Calculated properties

| Crystal | System | Method | Remark | Result |
|---|---|---|---|---|
| Zr(NEtMe)4 adsorbed on β-Si3N4(0001) with 6.0 F and 6.0 NH per nm² | molecular adsorption, coverage 0.67 nm⁻² | HSE06-D3//r2SCAN+rVV10 | not checked against measurements | adsorption energy (negative if bound) -0.84 eV |
| SiMe3F adsorbed on α-cristobalite SiO2(101) with 4.9 single silanols per nm² | molecular adsorption, coverage 0.61 nm⁻² | rev-vdW-DF2//r2SCAN+rVV10 | the same calculation in r2SCAN+rVV10 missed its lab check | adsorption energy (negative if bound) -0.51 eV |
| AlMe3/Si(100)-(2×1):F with one F on each dimer atom | molecular adsorption, coverage 0.85 nm⁻² | RPA+rSE@PBEsol//r2SCAN+rVV10 | not checked against measurements; counts from the monomer, though the vapour can be largely dimers; at best metastable, as a reacted form is lower in r2SCAN+rVV10 | adsorption energy (negative if bound) -0.64 eV |
| atomic O adsorbed on hydroxylated bixbyite In2O3(111), with 3.4 bridging OH per nm² | coverage 0.56 per nm² | ωB97M-V//r2SCAN+rVV10 | not checked against measurements; a bond of the surface opens | adsorption energy (negative if bound) -2.09 eV; adsorption energy (against half a free O2 molecule) 0.58 eV |
| HfCl4 adsorbed on the hydroxylated monoclinic ZrO2 (-111) surface (4.5 bridging OH/nm²) | molecular adsorption, coverage 0.75 nm⁻² | rev-vdW-DF2//r2SCAN+rVV10 | not checked against measurements; a bond of the surface opens | adsorption energy (negative if bound) -2.94 eV |
| NH2 adsorbed on a free monolayer of MoS2, with one top S in 16 missing | coverage 0.72 per nm², intact | RPBE-D3//r2SCAN+rVV10 | not checked against measurements | adsorption energy (negative if bound) -2.87 eV |
| AlEt3 adsorbed on bare Pt(111) | molecular adsorption, coverage 0.94 nm⁻² | r2SCAN+rVV10 | this method missed its lab check; counts from the monomer, though the vapour can be largely dimers; at best metastable, as a reacted form is lower in r2SCAN+rVV10 | adsorption energy (negative if bound) -1.64 eV |
| atomic N adsorbed on TiN(111), with a full layer of O in the places of the next N | coverage 1.08 per nm² | RPA@PBEsol//r2SCAN+rVV10 | not checked against measurements; an idealized termination; a bond of the surface opens | adsorption energy (negative if bound) -1.41 eV |
| MoOBr/Mo(321) | - | optB88-vdW//rev-vdW-DF2 | the same calculation in rev-vdW-DF2 missed its lab check; some starts fell apart, so it may be short-lived | adsorption energy (negative if bound) -6.94 eV; formation energy (against Mo(s), HBr(g), H2O(g) and H2(g)) -3.83 eV |
| atomic Br adsorbed on bare RuAl(110) | coverage 1.00 per nm² | r2SCAN+rVV10 in VASP | this method missed its lab check | adsorption energy (negative if bound) -3.52 eV; adsorption energy (against half a free Br2 molecule) -2.37 eV |
| adsorbed SF4 on bare Ir(111) | molecular adsorption, coverage 0.98 nm⁻² | rev-vdW-DF2 | the same calculation in r2SCAN+rVV10 missed its lab check; at best metastable, as a reacted form is lower in r2SCAN+rVV10 | adsorption energy (negative if bound) -0.51 eV |
| Si2H6 on Si-terminated tetragonal MoSi2(112) with 19.4 preadsorbed Mo atoms per nm² | A = 1.24 nm² | optB88-vdW//rev-vdW-DF2 | the same calculation in rev-vdW-DF2 missed its lab check on clean surfaces; the surface itself rearranges; the layer rearranges into a lower form than its reference; an adsorbed state may be short-lived; it may split as it lands | adsorption energy (negative if bound) -3.19 eV |
| HCOOH on the unhydroxylated, clean rutile SnO2(110) slab | molecular adsorption, coverage 0.78 nm⁻² | rev-vdW-DF2//r2SCAN+rVV10 | depends on the slab's thickness; at best metastable, as a reacted form is lower in r2SCAN+rVV10 | adsorption energy (negative if bound) -1.20 eV |
| TiCl4 adsorbed on Si-terminated C54-TiSi2(111) precovered with 10.3 Cl per nm² | 1.36 nm² cell | optB88-vdW//rev-vdW-DF2 | the same calculation in rev-vdW-DF2 missed its lab check on clean surfaces; the surface itself rearranges; the layer rearranges into a lower form than its reference; it may split as it lands; may include a further rebuilding of the surface | adsorption energy (negative if bound) -0.62 eV |
| iPrOH adsorbed on diamond(100)-(2×1), with one H on each dimer atom | coverage 0.99 per nm², intact | ωB97M-V//r2SCAN+rVV10 | not checked against measurements | adsorption energy (negative if bound) -0.36 eV |
| CH3CCH adsorbed on Co(0001) | - | rev-vdW-DF2 | this method missed its lab check | adsorption energy (negative if bound) -2.81 eV; formation energy (against CH4(g) and H2(g)) 2.02 eV |
| ClF3 adsorbate on monoclinic HfO2(001) bearing 7.6 bridging F per nm² from fluorination | molecular adsorption, coverage 0.95 nm⁻² | RPBE-D3//r2SCAN+rVV10 | not checked against measurements; one of several forms of this termination; the surface is metastable, as it has a lower form; at best metastable, as a reacted form is lower in r2SCAN+rVV10 | adsorption energy (negative if bound) -0.44 eV |
| C2H4/Ni(111) | - | optB88-vdW//rev-vdW-DF2 | the same calculation in rev-vdW-DF2 missed its lab check | adsorption energy (negative if bound) -1.01 eV; formation energy (against CH4(g) and H2(g)) 1.30 eV |
| adsorbed HF on bare Cu(111) | molecular adsorption, coverage 1.14 nm⁻² | r2SCAN+rVV10 | this method missed its lab check | adsorption energy (negative if bound) -0.21 eV |
| Zr(NMe2)4 adsorbed on W(110), with half a layer of O in threefold hollows (2×1) | molecular adsorption, coverage 0.88 nm⁻² | r2SCAN+rVV10 | not checked against measurements; partly dissociated, with a bond stretched by over 18% | adsorption energy (negative if bound) -3.13 eV |
| adsorbed H2O on 4H-SiC(0001):OH with every surface Si site bearing one OH | molecular adsorption, coverage 1.02 nm⁻² | rev-vdW-DF2//r2SCAN+rVV10 | not checked against measurements; an idealized termination | adsorption energy (negative if bound) -0.43 eV |
| atomic N adsorbed on bare wurtzite ZnO(10-10) | adsorbate loading of 0.75 per nm² | r2SCAN+rVV10 | not checked against measurements; a bond of the surface opens | adsorption energy (negative if bound) -1.86 eV; adsorption energy (against half a free N2 molecule) 2.94 eV |
| Mo(NtBu)2(NMe2)2 adsorbed on Ru(0001), with a full layer of H in fcc hollows | molecular adsorption, coverage 0.63 nm⁻² | vdW-DF2 | not checked against measurements; at best metastable, as a reacted form is lower in r2SCAN+rVV10 | adsorption energy (negative if bound) -0.80 eV |
| CH4 on the Si-terminated IrSi(011) surface (axes b < a < c) | - | rev-vdW-DF2 | this method missed its lab check | adsorption energy (negative if bound) -0.15 eV |
| adsorbed BH2OC(CH3)(CHC(CH3)(O)) on Rh(211) | - | RPBE//rev-vdW-DF2 | the same calculation in rev-vdW-DF2 missed its lab check; some starts fell apart, so it may be short-lived | adsorption energy (negative if bound) -0.46 eV; formation energy (against BH3(g), H2O(g), CH4(g) and H2(g)) 4.18 eV |
| atomic Cl adsorbed on AlN(0001) where three quarters of the top Al atoms bear NH2 and one quarter bear NH3 | adsorbate loading of 1.00 per nm² | HSE06-D3//r2SCAN+rVV10 | not checked against measurements; the slab has an unscreened polarization field | adsorption energy (negative if bound) -1.19 eV; adsorption energy (against half a free Cl2 molecule) 0.13 eV |
| atomic Cl adsorbate on the Si-terminated PtSi(011) slab (axis setting b < a < c) | - | RPBE//rev-vdW-DF2 | the same calculation in rev-vdW-DF2 missed its lab check | adsorption energy (negative if bound) -3.49 eV; formation energy (against HCl(g) and H2(g)) -1.28 eV |
| BuNH2 adsorbed on bare monoclinic WO3(001) | molecular adsorption, coverage 0.92 nm⁻² | HSE06-D3//r2SCAN+rVV10 | - | adsorption energy (negative if bound) -1.73 eV |
| SiBr3Cl* on Si-terminated Mo3Si(110) | - | r2SCAN+rVV10//rev-vdW-DF2 | the same calculation in rev-vdW-DF2 missed its lab check | adsorption energy (negative if bound) -0.66 eV; formation energy (against HCl(g), SiH4(g), HBr(g) and H2(g)) -3.83 eV |
| atomic O adsorbed on bare GaN(10-10) | coverage 1.01 per nm² | HSE06-D3//r2SCAN+rVV10 | not checked against measurements | adsorption energy (negative if bound) -3.14 eV; adsorption energy (against half a free O2 molecule) -0.42 eV |
| CH3F adsorbate on a fluorinated α-Al2O3(0001) slab, 15.3 bridging F atoms/nm² | molecular adsorption, coverage 0.73 nm⁻² | HSE06-D3//r2SCAN+rVV10 | not checked against measurements | adsorption energy (negative if bound) -0.18 eV |
| H2S adsorbed on GaAs(100)-(2×2), ending in As-S pairs | molecular adsorption, coverage 0.78 nm⁻² | ωB97M-V//r2SCAN+rVV10 | not checked against measurements | adsorption energy (negative if bound) -0.42 eV |